optB88-vdW//r2SCAN+rVV10 gives the reaction CF3C2H4SH → C3H4F3S* + H* (by S-H scission, opening one of the surface's Si-O bonds) on amorphous SiO2 with a methylated surface, used as a model of SiOCH, having 2.8 Si-CH3 and 1.4 OH per square nanometer (1.45 nm² supercell) (remark: r2SCAN+rVV10 missed its lab check on barriers; one patch of a glass that a learned potential made; the slab may have a lower form) an activation barrier (from the adsorbed state) of 1.48 eV and a transition-state energy (relative to the separated reactants) of 0.57 eV.
HSE06-D3(BJ)//r2SCAN+rVV10 predicts that the etch step (*Si)2(*SiCl)SiCl + NH3(g) → (*Si)2(*SiCl)Si(NH2) + HCl(g) (NH3 replacing Cl) on Si(100)-(2×1), with one Cl on each dimer atom (1.18 nm² cell) (remark: r2SCAN+rVV10 missed its lab check on barriers; a higher saddle may lie on the way; the saddle covers only a later part of the step) has an activation barrier (from the start of the path) of 0.62 eV, a transition-state energy (relative to the separated reactants) of 0.43 eV and an overall barrier (largest rise from any state to a later one, desorption included) of 0.62 eV.